Compound; Symmetry; Case; Theory; Remark; Result
α-iron disilicide; -; (101) surface plane, 9.5-Å-thick slab; SG4; -; electronic density of states near the Fermi level (within about 0.2 eV) 0.376 states/eV per atom
Cu₂Sb₃; R3̄c, no. 167; -; SG4; -; electronic density of states near the Fermi level (within about 0.2 eV) 0.364 states/eV per atom
ScAu2AgGa2; P-3m1; (11-20) surface, 6.7 Å film; HSE06 hybrid DFT; -; electronic density of states near the Fermi level (within about 0.2 eV) 0.432 states/eV per atom
Ti₂NbRu₃; -; (110)-oriented film, parent-cubic {110} orientation, with a thickness of about 9 Å; rev-vdW-DF2; -; electronic density of states near the Fermi level (within about 0.2 eV) 0.710 states/eV per atom
RhInBi; F4̄3m, no. 216; (110) surface plane, 20.5-Å-thick slab; DFT-LDA; -; electronic density of states near the Fermi level (within about 0.2 eV) 0.498 states/eV per atom
TiTa₂C₂; C2/c, no. 15; -; DFT (PBEsol); -; "electronic density of states near the Fermi level (within about 0.2 eV) 0.545 states/eV per atom; isotropic shear modulus μ (Hill approximation) 112.4 GPa; Hill Young's modulus E_H 290.6 GPa; VRH Poisson's ratio 0.293; polycrystalline longitudinal elastic wave velocity v_l 5.759 km/s; aggregate shear-wave velocity V_S 3.118 km/s"
Cr₂InCl₆; P3̄1m, no. 162; -; DFT (PBEsol); -; "electronic density of states near the Fermi level (within about 0.2 eV) 0.715 states/eV per atom; spin polarization around the Fermi energy 100 %"
Ca4Zn3In; I4/mmm; (100) surface, 7.8 Å film; DFT-LDA; -; electronic density of states near the Fermi level (within about 0.2 eV) 0.817 states/eV per atom
Pd₂Ni; C2/m, no. 12; (100) surface plane, 9.8-Å-thick slab; DFT-LDA; -; "electronic density of states near the Fermi level (within about 0.2 eV) 1.748 states/eV per atom; spin polarization around the Fermi energy -59.64 %; highest spin magnetic moment among all atomic sites 0.894 μB"
Sr₃MgIn₂; P4/mmm, no. 123; (110) surface plane, 5.7-Å-thick slab; vdW-DF-cx; -; electronic density of states near the Fermi level (within about 0.2 eV) 0.882 states/eV per atom
YNi₄Ga₂Al; R3̄m, no. 166; (101̄0) surface plane, 5.8-Å-thick slab; HISS; doubtful; electronic density of states near the Fermi level (within about 0.2 eV) 0.429 states/eV per atom
LaAu₂Ag₂; I4/mmm, no. 139; (100) surface plane, 10.0-Å-thick slab; N12; -; electronic density of states near the Fermi level (within about 0.2 eV) 0.600 states/eV per atom
Pd₄AuSn; C2/m, no. 12; (110) surface plane, 7.1-Å-thick slab; r²SCAN+D3(BJ)+SOC; doubtful; electronic density of states near the Fermi level (within about 0.2 eV) 0.477 states/eV per atom
HfCoGe₂; P4/nmm, no. 129; (100) surface plane, 11.3-Å-thick slab; DFT (PBEsol); -; electronic density of states near the Fermi level (within about 0.2 eV) 0.532 states/eV per atom
Zr₂Ni₂Au; P4/mbm, no. 127; (100) surface plane, 10.4-Å-thick slab; HSE12s; -; electronic density of states near the Fermi level (within about 0.2 eV) 0.502 states/eV per atom
Pd₂Au₂Bi; -; (100)-oriented film, thickness ≈ 14 Å, indices referred to the ordered cell; DFT (PBEsol); -; electronic density of states near the Fermi level (within about 0.2 eV) 0.522 states/eV per atom
Ni5Zn2As; I4/mmm; (100) surface, 5.4 Å film; r²SCAN+rVV10; -; electronic density of states near the Fermi level (within about 0.2 eV) 0.878 states/eV per atom
Ni₂CuAl₂; R3m, no. 160; -; HSE03; -; electronic density of states near the Fermi level (within about 0.2 eV) 0.322 states/eV per atom
Mg2Pt4Pd2B; I4/mmm; -; r²SCAN+rVV10; -; electronic density of states near the Fermi level (within about 0.2 eV) 0.450 states/eV per atom
Pd₇Ag₂; P3̄1m, no. 162; (101̄1) surface plane, 10.6-Å-thick slab; HSE06 hybrid DFT; -; electronic density of states near the Fermi level (within about 0.2 eV) 0.801 states/eV per atom
RuPt₂Al₄; R3̄m, no. 166; -; HSE12s+SOC; -; electronic density of states near the Fermi level (within about 0.2 eV) 0.224 states/eV per atom
Cr₄Ru; -; (100)-oriented film, parent-cubic {210} orientation, with a thickness of about 10 Å; r2SCAN meta-GGA; -; electronic density of states near the Fermi level (within about 0.2 eV) 0.935 states/eV per atom
CuClI; C2/m, no. 12; nanosheet, 2-layer stack; rev-vdW-DF2; -; electronic density of states near the Fermi level (within about 0.2 eV) 0.629 states/eV per atom
In₅P₂Sb₃; Immm, no. 71; (010) surface plane, 11.5-Å-thick slab; DFT-LDA; -; electronic density of states near the Fermi level (within about 0.2 eV) 0.397 states/eV per atom